We ran DD-PBE0 on HSE06 geometries on a complex of substitutional P on the Si site and substitutional C on the N site (P_Si–C_N) in beta-Si3N4 (charge -1, spin 1/2, on the N site with 3 Si at a mean 1.74 Å, about Cs symmetry) (remark: this charge is never the stable one) and found that its net spin magnetization summed over all C sites is 0.02 electrons, its net spin magnetization summed over all N sites is 0.42 electrons, its net spin magnetization summed over all P sites is 0.40 electrons and its net spin magnetization summed over all Si sites is 0.16 electrons.
We ran ωB97X-D3(BJ) on gaseous MoF5(NCO)⁻ (doublet, anion of: pentafluoro(isocyanato)molybdenum) (remark: a structure keeps a stray imaginary mode) and found that its zero-point vibrational energy is 0.631 eV.
When gaseous CuO (name: copper monoxide) is calculated with ωB97X-D3(BJ), the zero-point vibrational energy is 0.037 eV and the vibrational constant ω_e is 592 1/cm.
We ran ωB97M-V//r²SCAN+rVV10 on the reaction hexyne → C6H10(HO)* (in which the surface's Si-O bond parts, with what it took from the surface in brackets; hexyne = 3-hexyne) on amorphous SiO2 with 4.1×10¹⁴ OH/cm² (1.45 nm² cell) (remark: not checked against measurements; one patch of a glass that a learned potential made; the slab has a lower form) and found that its ΔE_r for forming the adsorbed products from the non-interacting reactants, with the surface annealed is -0.83 eV.
We ran LAK with a full core hole on r²SCAN geometries on an O atom (neighbours Zn at 2.00 Å (which has 4 O), In at 2.04 Å (5 O), Ga at 2.04 Å (5 O), In at 2.33 Å (5 O); 2.92 Å from the defect) at an O vacancy (charge 0; the missing O was bonded to 2 In and 2 Zn; nearest metals Zn at 1.7 Å, In at 1.9 Å, In at 2.1 Å, Zn at 2.6 Å and Zn at 3.2 Å) in amorphous InGaZnO4 quenched at 270 K/ps (1 eV broadening, energy scale calibrated to ZnO's measured peak) (remark: not checked against measurements; a learned potential made the glass) and found that its O K-edge absorption cross section at the 1st of 4 peaks is 0.59 Mb, its O K-edge absorption cross section at the 2nd of 4 peaks is 0.59 Mb, its σ_abs at the 3rd of 4 O K-edge peaks is 0.90 Mb and its cross section at the 4th of 4 maxima in the O K-edge XANES is 0.41 Mb.
When NH2 on p(2×1)-O/W(110), 0.5 ML O in threefold hollows (coverage 0.88 per nm², intact) is calculated with RPA@PBEsol//r²SCAN+rVV10 (remark: not checked against measurements), the E_ads (negative for stable adsorption) is -3.50 eV.
We ran transition-state theory on rev-vdW-DF2//r²SCAN+rVV10 on tricarbonyl(trimethylenemethane)ruthenium adsorbed on a full inhibitor layer of isopropanol (bound by iPrOH → C3H7O* + ½ H2; 3.8 per nm²), less one molecule per cell, on bare ruthenium(0001) (1.57 nm² cell) (remark: not checked against measurements; the inhibitors move aside, over an unknown barrier; with estimated vibrations) and found that its activation energy for molecular desorption from the Arrhenius equation at 250 °C is 2.55 eV, its decadic logarithm of the molecular desorption rate constant in s⁻¹ at 150 °C is -12.3, its decadic logarithm of the molecular desorption rate constant in s⁻¹ at 250 °C is -6.4 and its decadic logarithm of the molecular desorption rate constant in s⁻¹ at 350 °C is -2.5.
When the F_O defect in a-In-Ga-Zn-O with a cation ratio of In:Ga:Zn = 2:1:3 (at an O site originally bonded to Zn at 1.85 Å, Zn at 2.10 Å, In at 2.15 Å, Fermi level at the conduction band minimum, against ½F2 and ½O2) is calculated with DFT (r2SCAN) (remark: a learned potential made the glass; not checked against measurements; one site in one model), the formation energy at charge +1 is -1.89 eV.
When the reaction H* + H* → H2(g) (recombinative desorption) at neighbouring atoms of two dimers in one row (Si-H and Si-H) on H-covered Si(001)-2×1, calculated in a cell of four dimers (1.18 nm² cell) is calculated with HSE06-D3(BJ)//r²SCAN+rVV10 (remark: r2SCAN+rVV10 missed its lab check on barriers), the barrier height is 2.32 eV, the E_a,rev (from adsorbed products) is 0.06 eV and the overall barrier height, largest energy difference between any state and a later, higher one, counting desorption is 2.33 eV.
When Cr on Cu's site in CuAl2 [I4/mcm] is calculated with optB86b-vdW on r²SCAN geometries, the μ(Cr) is 1.86 μB.
When an O atom (bonded to 2 In and 2 Zn; to 3 In and 1 Zn without the defect; 2.99 Å from the defect) at an O vacancy holding one H (charge +1; as H on metal; the missing O was bonded to 4 Zn; nearest metals Zn at 2.1 Å, Zn at 2.3 Å, Zn at 2.4 Å, Zn at 2.6 Å and Zn at 3.3 Å) in amorphous In-Ga-Zn oxide (In:Ga:Zn = 1:1:4) is calculated with DFT (r2SCAN) (remark: not checked against measurements; a learned potential made the glass; includes a lasting rearrangement of the glass; without the cell's charged background, about 0.2 eV higher per unit of positive charge; with the core hole its sign may differ), the O 1s XPS binding energy shift (initial-state approximation) referenced to the mean of all O sites in the defect-free film is -0.08 eV and the O 1s binding energy shift without final-state effects, relative to the same atom in the absence of the defect is 0.23 eV.
When Ge–Si bond cleavage in Ge(SiH3)2F-SiH3 (a cluster model of SiGe) by HF in aqueous solution (3 further explicit waters, etchant at 1 mol/L, associative path) is calculated with ωB97M-V/SMD//B3LYP-D4 (remark: this method missed its lab check; in ωB97M-V/SMD it lies below a neighboring minimum, so is no barrier from that side), the Gibbs energy of activation for TS1 measured from the separated reactants (Ge-F formation and H transfer, 25 °C) is 34.7 kJ/mol.
When a short-circuited Au(001)/BaTiO3(001)/Au(001) capacitor with a tetragonal P4mm film (17 cation planes thick, ending in TiO2, fcc Au strained to fit the film, abrupt single-domain model) is calculated with PBEsol on r²SCAN+rVV10 geometries (remark: the same calculation in r2SCAN+rVV10 missed its lab check; sensitive to the k-mesh; carriers spilled into the film in r2SCAN+rVV10, so barriers and fields reflect a pinned band edge, not the interface; includes any change in the interface's bonding), the change in electron Schottky barrier height on polarization reversal (P away from minus toward the electrode) is 0.15 eV.
We ran r²SCAN-D4//ωB97X-D3(BJ) on the gas-phase dissociative ionization e⁻ + PtF3 → PtF2 + F⁺ + 2 e⁻ (remark: not checked against measurements) and found that its thermodynamic threshold (T = 0 K) is 19.96 eV.
We ran ωB97M-V//PBE0-D3(BJ) on the gas-phase reaction [AlH2(OtBu)]2 → 2 AlH2(OtBu) (remark: not checked against measurements) and found that its enthalpy of dissociation at 298 K is 261.5 kJ/mol, its ΔG (298 K, 1 bar) is 196 kJ/mol, its ΔG (500 K, 1 bar) is 150 kJ/mol and its ΔG (700 K, 1 bar) is 105 kJ/mol.
When substitutional Mg on the Ga site (Mg_Ga) in GaSb-I (charge -1, no free-carrier scattering, 1e20 defects/cm³) is calculated with HSE06 (partly with r²SCAN force constants) + T-matrix and Boltzmann transport (remark: the same calculation in r2SCAN missed its lab check on dopants that give free carriers), the κ_L (300 K, defect mass perturbation only) is 36.8 W/m-K.
We ran LC-ωPBE-D3(BJ)/SMD//B3LYP-D4 with no outer waters on the aqueous equilibrium [Ce(H2O)9]⁴⁺ + F⁻ ⇌ [CeF(H2O)7]³⁺ + 2 H2O (remark: the same calculation in ωB97M-V/SMD missed its lab check; the method's mean absolute error on like measurements is 8.8 log units) and found that its base-10 logarithm of the binding constant K at 25 °C is 29.9.
When wurtzite Al0.75Sc0.25N with 8.33% Zn and 8.33% Hf on the cation sublattice (stress-free, one quasi-random Al28Sc12Hf4Zn4N48 cell) is calculated with r²SCAN+rVV10, the effective coordination number of aluminum is 3.9, the mean bond length at Al sites is 1.903 angstrom, the effective coordination number of hafnium is 4.0, the mean bond length at Hf sites is 2.039 angstrom, the effective coordination number of scandium is 4.0 and the mean bond length at Sc sites is 2.083 angstrom.
We ran DFT (r2SCAN) on a freestanding 1.67-nm-thick (001)-oriented thin film of NiSi [Pnma, No. 62] (24 atomic layers, both faces Si-terminated and cut 0.59 Å above the next Ni layer, 300 K, current along [010], by projection on atomic spheres) (remark: a slightly lower magnetic state may exist) and found that its G_layer/G_total (ballistic, layer 1 from the top, Si) is 3.5 %, its G_layer/G_total (ballistic, layer 2 from the top, Ni) is 8.5 %, its G_layer/G_total (ballistic, layer 3 from the top, Ni) is 7.1 %, its G_layer/G_total (ballistic, layer 4 from the top, Si) is 1.6 %, its G_layer/G_total (ballistic, layer 5 from the top, Si) is 1.4 % and its G_layer/G_total (ballistic, layer 6 from the top, Ni) is 6.1 %.
We ran optB88-vdW//rev-vdW-DF2 on the reaction BHF* → BH* + F* on Mo(321) (remark: not checked against measurements) and found that its energy of reaction with all species adsorbed separately is -0.85 eV.
We ran one-shot HSE06 on r²SCAN+rVV10 orbitals and geometries on an unsupported 6-cation-layer Hf0.5Zr0.5O2 (100) slab cleaved from the monoclinic P21/c phase (Hf and Zr in alternate planes, bare) (remark: this method missed its lab check; the k-mesh can miss a band edge) and found that its IE from the bulk valence band edge (two-face mean) is 8.56 eV.
We ran scalar-relativistic r²SCAN on a free pair of neutral bromine and yttrium atoms (lowest electronic state found, spin-unrestricted) and found that its net number of unpaired spins at a separation of 0.3 Å is 2, its net number of unpaired spins at a separation of 0.35 Å is 2, its net number of unpaired spins at a separation of 0.4 Å is 2, its net number of unpaired spins at a separation of 0.45 Å is 2, its net number of unpaired spins at a separation of 0.5 Å is 0.00 and its net number of unpaired spins at a separation of 0.6 Å is 0.00.
When rutile-structured TiO2 ((001) film clamped to the lattice of RhO2, space group P42/mnm) is calculated with r²SCAN+rVV10 (remark: not checked against measurements), the strain energy relative to the unstrained cell is 47.3 meV per formula unit, the mean of the two in-plane principal stresses (tension taken as positive) is -10.4 GPa and the applied biaxial strain (positive for tension) is -2.44 %.
We ran hybrid DFT (HSE06) on interstitial O in amorphous In-Zn oxide (In:Zn = 1:5) (at a site where it rests at charge 0 as a peroxide ion, with O bonded to Zn at 2.05 Å, In at 2.39 Å, and O bonded to Zn at 2.03 Å, Zn at 2.22 Å) (remark: a learned potential made the glass; not checked against measurements, and a related check on crystals missed; one site in one model) and found that its (2−/0) defect level above the top of the valence band is 1.51 eV.
When CH2C(CH2)NH2* dissociation to CH2C(CH)NH2* and H* on the Mo/N termination of β-Mo2N(001) is calculated with harmonic transition-state theory on RPBE//rev-vdW-DF2 (remark: the program warned about an electronic state), the log10 of the forward rate coefficient in s⁻¹ at 200 °C is 7.8, the log10 of the forward rate coefficient in s⁻¹ at 300 °C is 8.6, the log10 of the forward rate coefficient in s⁻¹ at 400 °C is 9.2 and the log10(k_rev/s⁻¹) at 300 °C, per site at unit coverages is 6.3.
When trisilylamine adsorbed on bare CoSi2(111), ending in a Si-Co-Si trilayer (coverage 0.91 per nm², intact) is calculated with r²SCAN+rVV10 (remark: not checked against measurements; at best metastable, as a reacted form is lower in r2SCAN+rVV10), the E_ads (negative for stable adsorption) is -0.60 eV.
When the gas-phase dissociative ionization e⁻ + W(CO)4(PF3) → W(CO)4⁺ + PF3 + 2 e⁻ is calculated with r²SCAN-D4//ωB97X-D3(BJ) (remark: not checked against measurements), the thermodynamic threshold (T = 0 K) is 10.19 eV.
We ran rev-vdW-DF2 on a supported Ru_3 cluster on a (2×1)-reconstructed Si0.5Ge0.5(100) slab with fully H-capped dimers (one H on each of the two atoms) (lowest form found, including any reaction with the surface) (remark: the same calculation in r2SCAN+rVV10 missed its lab check; may include a change of the surface itself; an atom lies within the surface; it reacts with the surface, and a lower structure may well be missing) and found that its E_form per atom (vs. bulk metal) is 1.46 eV and its binding energy per atom relative to free atoms (positive = bound) is 5.70 eV.
When monoclinic P21/c Hf0.5Zr0.5O2 co-doped with Lu (3.12%) and Ta (3.12%) on the cation sublattice (stress-free, one quasi-random Hf15Zr15LuTaO64 cell) is calculated with DFT-LDA (remark: not checked against measurements), the E − E_Pca2_1 is -42.8 meV per formula unit.
When an O atom (neighbours Ga at 1.84 Å (which has 4 O), Ga at 1.85 Å (3 O), Zn at 1.97 Å (4 O); 2.59 Å from the defect) at an O vacancy (charge +1; the missing O was bonded to 2 Ga and 1 Zn; nearest metals Ga at 1.8 Å, Zn at 2.4 Å, Ga at 3.0 Å, Ga at 3.1 Å and Ga at 3.2 Å) in amorphous Ga-Zn oxide (Ga:Zn = 2:1) is calculated with LAK on r²SCAN geometries (remark: a learned potential made the glass; this form is never the stable one in HSE06), the s-projected atomic spin population (PAW sphere) is 0.007 electrons and the p-projected spin density integrated over the atomic PAW sphere is 0.063 electrons.
We ran DFT (PBEsol) on the band of the antisymmetric Si-C stretch of CH3 bonded to Si (mixed with the rock of CH3 bonded to Si; one mode per cell) at the reacting site after the step O-H* + SiMe3(NMe2) → O-SiMe3* + HNMe2 on hydroxylated (001) surface of monoclinic HfO2 with 7.6 bridging OH groups per nm² (1.1 nm² cell) (remark: not checked against measurements; the product may have lower forms) and found that its IR band intensity per simulation cell (electric field along the surface normal) is 0.0 km/mol.
When the gas-phase dissociative ionization e⁻ + InMe(OMe)2 → InMe(OMe)⁺ + OCH3 + 2 e⁻ is calculated with PBE0-D3(BJ)//ωB97X-D3(BJ) (remark: not checked against measurements), the thermodynamic threshold (T = 0 K) is 9.44 eV.